Task: estimate the r²SCAN result for an O atom (neighbours Ga at 1.82 Å (which has 4 O), Zn at 1.99 Å (5 O), In at 2.09 Å (5 O); 2.48 Å from the defect) at an O vacancy holding one H (charge +1; as H on metal; the missing O was bonded to 1 In and 2 Ga; nearest metals Ga at 1.7 Å, In at 2.2 Å, Ga at 2.5 Å, Zn at 3.0 Å and Ga at 3.5 Å) in amorphous InGaZnO<sub>4</sub> with a low mass density of 5.53 g cm⁻³ (remark: such values missed their lab check; a learned potential made the glass).
Answer: oxygen-17 quadrupolar coupling C_Q 5.46 MHz and electric-field-gradient (EFG) asymmetry η 0.49